DFT results

At the r2SCAN+rVV10 level, (0001)-oriented wurtzite Al0.67Sc0.33N between short-circuited titanium-terminated TiN(111) electrodes (8 cation planes thick, ordered alloy with zigzag chains of the rarer cation, rock-salt TiN strained to fit the film, abrupt single-domain model, polarized from bottom to top, with one added H atom in the layer of cation plane 5 from the bottom, one per 55 Å², neutral cell, planes counted from the interface that the polarization points away from) (remark: not checked against measurements; the electrode is strained by up to 5.6%) shows a mean cation Bader charge in cation plane 7 of 2.22 e and a mean cation Bader charge in cation plane 8 of 1.70 e.